First-principles data

PTeAsSe2, 2D slab, uniaxial strain ε_yy = +3%, y in-plane and ⊥ shortest lattice vector
functional: revPBE+D3(BJ)
work function: 4.53 eV